* clean Co(0001) surface versus an a-SiO$_2$ surface with 4.1 OH groups per nm², initial uptake of tricarbonyl(trimethylenemethane)ruthenium after the inhibitor (dimethylamino)trimethylsilane (100 Pa; a layer with a one-molecule gap in each cell wherever it stays), P$_{prec}$ = 10 Pa: transition-state theory on optB88-vdW//r2SCAN+rVV10 (no better than guessing on published processes) (remark: r2SCAN+rVV10 missed its lab check on sticking probabilities; first steps on ideal surfaces, not a film's selectivity; one patch of a glass that a learned potential made; the limits are for a further step that takes 1 s or no time; the reference surface relaxed to a lower form; the slab has a lower form; this approach missed its lab check on selectivity; uptake on Co(0001) may be too high; uptake on SiO2 is rough) log10 uptake-rate ratio, Co(0001) over SiO$_2$, at 250 °C (lower bound) 13.7, upper limit of log10 of the uptake rate on Co(0001) over that on SiO$_2$ at 250 °C 15.8